First-principles data

Ge3O4 [Pbam], (010) surface, 12.5 Å film by DFT (PBEsol) => surface energy 0.37 J/m2
Ta3TiVC5 [R3m], neutral Ta vacancy (site 2 of 3), 40-atom cell by optB86b-vdW (remark: doubtful: the cells may differ in a second way, such as a distortion that only some of them made, so their differences needn't come from the stated change) => density of states within about 0.4 eV of the Fermi level 0.339 states/eV per atom
orthorhombic SnZrSe₄ [Cmc2₁, orthorhombic], isolated sheet, 3-layer-thick film by HSE12s => calculated band gap 1.15 eV
tetragonal Pt₃Mg₅(101) [I4/mcm, tetragonal], film thickness 9.4 Å by r2SCAN+SOC (remark: doubtful: it includes the strain energy of another functional's geometry) => surface energy 1.12 J/m2